Computed values

formula & space group & system & theory & remark & result \\
\hline
Ti$_3$Au$_5$ intermetallic & No. 123 & (110) slab, 9.6 Å film & r2SCAN & doubtful & nearest-neighbor distance averaged over all atoms 2.755 Å; height difference between the highest and lowest nuclei in the film 7.756 Å; minimum distance between any two atoms 2.708 Å \\
Ba$_3$Pd$_2$Cu$_2$ intermetallic & No. 12 & (010) slab, 6.6 Å film & HISS & - & work function φ 2.8 eV \\
Fe2PtNi & I4/mmm & Al substituting for Fe, 1 in 16 & HSE06 & doubtful & total spin moment per cell 54.81 μ_B \\
LiBrF$_4$ & No. 82 & neutral point defect Va$_{F}$, 48-atom cell & r2SCAN+D4 & - & total spin moment per cell 1 μ_B; maximum local spin moment 0.352 μ_B \\
SrCu2O3 & Cmmm & H substituting for O (6-fold site), 1 in 18 & vdW-DF3-opt2 & - & average DOS within approximately ±0.4 eV of the Fermi level 0.297 states/eV per atom \\
SnHgSe$_2$ (tin mercury selenide) & No. 160 & ultrathin sheet, 1 layer & LDA & doubtful: it includes the strain energy of another functional's geometry & formation energy from the elements -0.1 eV per atom \\
Sr$_2$OsH$_6$ (strontium osmium hydride) & No. 225 & - & BLYP & - & calculated direct gap E$_g$,dir 2.552 eV \\
Ba8Ca & I4/mmm & - & MS-B86bl & - & average DOS within approximately ±0.2 eV of the Fermi level 1.531 states/eV per atom \\
Ta$_2$Nb$_4$CN$_5$ & No. 187 & - & HSE06 & - & average DOS within approximately ±0.4 eV of the Fermi level 0.217 states/eV per atom \\
Mg$_4$PdBi intermetallic & - & film with its surfaces parallel to the (001) planes, about 10 Å thick (on the ordered crystal's own axes), with In for the outermost Mg & PBEsol & - & calculated band gap 0.0 eV \\
delafossite CuAlO$_2$ & No. 166 & point defect W$_{Al}$, 1 in 13 & PBEsol & doubtful & calculated largest spacing between adjacent energy levels near the Fermi level 1.143 eV \\
In$_2$AlSb$_3$ (indium aluminum antimonide) & No. 59 & neutral point defect F$_{i}$, 24-atom cell & BLYP & - & average DOS within approximately ±0.4 eV of the Fermi level 0.371 states/eV per atom \\
LiFeSn$_2$O$_6$ (lithium iron tin oxide) & No. 146 & - & SevenNet-0 (machine-learned potential) & - & volume 11 Å^3/atom \\
BaIrPtO$_6$ (barium iridium platinum oxide) & No. 149 & - & LDA & - & average DOS within approximately ±0.4 eV of the Fermi level 0.590 states/eV per atom; spin polarisation near the Fermi level -3.59 %; maximum local spin moment 0.970 μ_B \\
Sc4Zn6SiGe & Fmm2 & - & r2SCAN & - & crystal density 5.502 g/cm3; nearest-neighbor distance averaged over all atoms 2.595 Å; unit-cell parameter a 6.515 Å; unit-cell edge length b 8.492 Å; cell parameter along the c axis 14.68 Å; average distance d$_{avg}$ from Si to the 3 nearest atoms 2.434 Å \\
RbNa$_2$Au$_3$Bi$_2$ intermetallic & No. 166 & - & HSE06 & - & calculated largest spacing between adjacent energy levels near the Fermi level 0.447 eV; calculated gap between the highest occupied and lowest unoccupied levels 0.447 eV \\